{"formula": "Zr2Co2Au", "sg": "P4/mbm, tetragonal", "case": "neutral Zr vacancy, cell size N_atoms = 30", "xc": "PBEsol", "density of electronic states g(E) within roughly 0.4 eV on either side of the Fermi level [states/eV per atom]": 0.926, "spin polarization ratio near the Fermi energy [%]": -2.80, "M_tot per cell [μ_B]": 1.63, "largest local spin magnetic moment μ_spin [μ_B]": 0.589}
{"formula": "La4SOSe4", "sg": "Amm2", "xc": "Hartree-Fock", "onset energy of strong light absorption (abs. coeff. 10/μm) [eV]": 8.178, "reflectivity R(λ = 589 nm) [%]": 12.81, "589 nm refractive index": 2.115, "extinction coefficient at 589 nm": 0.000, "193 nm refractive index": 2.431, "extinction coefficient at 193 nm": 0.000}
{"formula": "PdNiGe", "sg": "P4/nmm", "case": "Pb substituting for Pd, 1 in 8", "xc": "r²SCAN", "density of electronic states g(E) within roughly 0.4 eV on either side of the Fermi level [states/eV per atom]": 0.390}
{"formula": "RbY2TlS4", "sg": "P-6m2, hexagonal", "case": "(11-20) facet, 4.0 Å thick film", "xc": "HISS", "remark": "doubtful: it includes the strain energy of another functional's geometry", "surface formation energy [J m⁻²]": 0.50}
{"formula": "Mg2AuAg", "sg": "Fm-3m, cubic", "case": "(110) facet, 9.2 Å thick film", "xc": "r²SCAN", "average nearest-neighbor distance ⟨d_NN⟩ [Å]": 2.783, "film thickness (nucleus to nucleus) [Å]": 7.012, "minimum nearest-neighbour distance [Å]": 2.718}
{"formula": "RuNiCu2", "sg": "R3m, rhombohedral", "xc": "HSE03", "calculated VBM–CBM gap [eV]": 0.00}
{"formula": "NbW4Mo", "sg": "Amm2", "case": "(010) surface, 9.5 Å film", "xc": "HSEsol", "remark": "doubtful: the cells may differ in a second way, such as a distortion that only some of them made, so their differences needn't come from the stated change", "density of electronic states g(E) within roughly 0.2 eV on either side of the Fermi level [states/eV per atom]": 0.640}
{"formula": "rock-salt YS", "sg": "Fm-3m, cubic", "case": "(001) facet, 8.2 Å thick film", "xc": "r2SCAN+SOC", "remark": "doubtful", "vacuum work function [eV]": 2.17}
{"formula": "Ti3Pd3Ge2Si", "sg": "P-62m, hexagonal", "case": "(10-10) facet, 17.0 Å thick film", "xc": "AM05", "vacuum work function [eV]": 3.36}
{"formula": "MoNiCu2", "sg": "P4mm, tetragonal", "case": "Ni-site Zn, substitution level 1/8", "xc": "PBEsol", "density of electronic states g(E) within roughly 0.4 eV on either side of the Fermi level [states/eV per atom]": 0.621}
{"formula": "RhCoZnSn", "sg": "F-43m", "case": "(110) surface, 6.4 Å film", "xc": "HISS", "remark": "doubtful: it includes the strain energy of another functional's geometry", "surface formation energy [J m⁻²]": 1.19}
{"formula": "BaMo2F8", "sg": "Immm", "case": "(010) surface, 12.5 Å film", "xc": "BEEF-vdW", "remark": "not the ground state", "largest local spin magnetic moment μ_spin [μ_B]": 2.576}
{"formula": "YFePd6", "sg": "P4/mmm, tetragonal", "case": "Y-site Sr, substitution level 1/4", "xc": "PBEsol+DMFT", "highest long-lived on-site d-electron moment in the paramagnetic (PM) phase [μ_B]": 3.036, "largest instantaneous d-shell magnetic moment [μ_B]": 3.138}
{"formula": "Fe", "sg": "Fm-3m, cubic", "case": "(001) facet, 6.8 Å thick film", "xc": "LDA", "calculated VBM–CBM gap [eV]": 0.00, "observed": "bulk Fe (Im-3m): band gap 0 eV (a metal, no gap)"}
{"formula": "Fe8Ga", "sg": "I4/mmm, tetragonal", "xc": "MACE-MPA-0 (machine-learned potential)", "elastic modulus C44 [GPa]": 121.4, "VRH Poisson's ratio": 0.297, "aggregate compressional wave velocity V_P [km s⁻¹]": 5.999, "transverse elastic wave velocity in the polycrystal [km s⁻¹]": 3.223, "θ_D from elastic constants [K]": 467.1}
{"formula": "Ti3VPd8", "sg": "C2/m, monoclinic", "xc": "SevenNet-0 (machine-learned potential)", "atomic volume [Å³ per atom]": 15.3}